First-principles data

With PBEsol, we obtain for a (11-20)-oriented surface of ordered ZnS<sub>0.6</sub>Se<sub>0.4</sub> (space group R3m) (5.8 Å thin film) an electron affinity (EA) of 3.55 eV. Calculations on a (11-20)-oriented surface of C<sub>2</sub>Cs<sub>2</sub>Pt (space group P-3m1) (5.8 Å thin film) with r2SCAN yield an electron affinity (EA) of 0.31 eV. Calculations on a (11-20)-oriented surface of FPPb<sub>2</sub> (space group R-3m) (4.2 Å thin film) with LDA yield an electron affinity (EA) of 3.31 eV. Calculations on a (0001)-oriented surface of ilmenite-type GeMgO<sub>3</sub> (4.6 Å thin film) with PBE yield an electron affinity (EA) of 1.83 eV. With HSE06@PBE, we obtain for a sheet of 3R-S<sub>2</sub>W (1-layer slab) an electron affinity (EA) of 3.45 eV. Calculations on a sheet of I<sub>2</sub>Mg with PBEsol yield an electron affinity (EA) of 2.70 eV. Calculations on a (110)-oriented cubic Cs₂NaScI₆ surface (space group Fm3̄m) (film thickness 12.6 Å) with PBEsol yield an electron affinity (EA) of 3.70 eV. With HSE06, we obtain for a (100) film of Ga2O3 (about 12 Å thick, with In for the outermost Ga) an electron affinity (EA) of 4.22 eV. With PBEsol, we obtain for a (11-20)-oriented surface of N<sub>2</sub>SiZn (space group R3m) (6.1 Å thin film) an electron affinity (EA) of 4.23 eV. Calculations on a (110)-oriented tetragonal Pb₃SSeTe surface (space group I4mm) (film thickness 9.3 Å) with PBEsol yield an electron affinity (EA) of 3.77 eV. Calculations on a sheet of MoSe<sub>2</sub>Te<sub>2</sub>W (space group Pm) (1-layer slab) with PBE+D3(BJ) yield an electron affinity (EA) of 3.57 eV. With PW91, we obtain for a (001)-oriented surface of rutile O<sub>2</sub>Ti (space group P4<sub>2</sub>/mnm) (4.4 Å thin film) an electron affinity (EA) of 3.92 eV. When O2Ti (rutile, P42/mnm) is measured, the electron affinity is 4 eV (single crystal, derived from Au barrier height, assuming effective mass 9 m0, Au Schottky barrier).